Calculated properties

1. [As(HPO4)(OH)2]⁻ anion in water, trigonal pyramidal, singlet, ligand bound by 1 phosphoryl O, protonated at phosphoryl O; ligand, in any protonation state: phosphate: B3LYP-D4/C-PCM with 12 explicit outer waters avg. d(As–O_phosphoryl) 1.877 Å, mean As–O(hydroxido) bond length 1.797 Å, hydrogen-bond number N_HB (donor: solute, acceptor: outer waters) 2, count of accepted hydrogen bonds from outer-sphere water 7